DFT results

Ni2GaSi3 in C2221
functional: r2SCAN
plasma frequency: 4.82 eV
rms Fermi velocity: 8.93 ×10⁵ m/s
resistivity times mean free path: 19.5 ×10⁻¹⁶ Ω m²
lowest plasma frequency: 3.54 eV
highest plasma frequency: 5.44 eV
resistivity times mean free path along best axis: 15.9 ×10⁻¹⁶ Ω m²

Sc₅AsSe₅ in C2/m
functional: r2SCAN
colour CIELAB (L*): 56
colour CIELAB (a*): -2
colour CIELAB (b*): -11
colour CIELAB (C*): 11